Calculated properties

cubic HfO2 (Fm-3m) / DFT (LDA) / energy of formation -3.90 eV/atom; vs measured: HfO2 (phase not stated): formation enthalpy -1113.7 kJ/mol
cubic PbTiO3 (Pm-3m), started as Pm-3m / DFT-PBEsol / energy of formation -2.40 eV/atom; vs measured: PbTiO3 (macedonite, P4mm): formation enthalpy -1198.7 kJ/mol, or -2.4847 eV/atom (298.15 K)
monoclinic Ni3Al4 (C2/m) / DFT-PBEsol / energy of formation -0.41 eV/atom
Sn3SiSe8 (C2/m) / PET-MAD-S 1.6 (machine-learned potential) / energy of formation -0.21 eV/atom
tetragonal La2RuInO6 (I4/m) / DFT-PBE (remark: doubtful: it includes the strain energy of another functional's geometry) / energy of formation -2.18 eV/atom
trigonal Ge2BiGaSe5 (P3m1) / DFT (LDA) / energy of formation -0.32 eV/atom
CaMgOS (Cm) / MACE-MPA-0+D3(BJ) (machine-learned potential) / energy of formation -2.31 eV/atom
rhombohedral BaZrPCl (R3m) / DFT-PBEsol / energy of formation -1.32 eV/atom
CsInHf2O6 (P4/mmm) / DFT-PBEsol (remark: doubtful: it includes the strain energy of another functional's geometry) / energy of formation -2.43 eV/atom
trigonal SnCSi2Te8 (P3m1) / PBE+D3(BJ) (remark: doubtful: it includes the strain energy of another functional's geometry) / energy of formation 0.76 eV/atom
tetragonal TaNb2VO10 (P-4) / DFT-PBEsol / energy of formation -2.64 eV/atom
LiAgTa2O6 (R3) / DFT-PBE / energy of formation -2.41 eV/atom
cubic Ni2MgSn (Fm-3m) / MACE-MPA-0 (machine-learned potential) / energy of formation -0.28 eV/atom
monoclinic Mg2SnGeO4 (Cm) / DFT-PBEsol / energy of formation -1.79 eV/atom
monoclinic Pb2ScTaS6 (C2/m) / DFT-PBE / energy of formation -0.94 eV/atom
trigonal InGaN2 (P3m1) / DFT-PBEsol / energy of formation -0.22 eV/atom
tetragonal SiO2 (silicon(IV) oxide) (I4/mmm) / DFT-PBE / energy of formation -2.80 eV/atom; vs measured: SiO2 (α-tridymite): formation enthalpy -909 kJ/mol
tetragonal Ga2NP (P-4m2) / PET-OMAD-S (machine-learned potential) / energy of formation -0.29 eV/atom
ScAlO3 (I4/mcm) / revPBE (remark: doubtful: it includes the strain energy of another functional's geometry) / energy of formation -2.94 eV/atom
trigonal ScAlBN3 (P-3m1) / MACE-MPA-0 (machine-learned potential) (remark: doubtful: it includes the strain energy of another functional's geometry) / energy of formation -0.28 eV/atom
rhombohedral Cd2TiSnO6 (R3) / DFT-PBE (remark: doubtful: it includes the strain energy of another functional's geometry) / energy of formation -1.81 eV/atom
hexagonal Sc5Sn3 (P6_3/mcm) / PET-OMat-S (machine-learned potential) / energy of formation -0.69 eV/atom
trigonal CuSnAl2S5 (P3m1) / DFT (LDA) (remark: doubtful: it includes the strain energy of another functional's geometry) / energy of formation -0.76 eV/atom
tetragonal Fe6Al2C (P4/mmm) / DFT-r2SCAN (remark: doubtful: it includes the strain energy of another functional's geometry) / energy of formation -0.05 eV/atom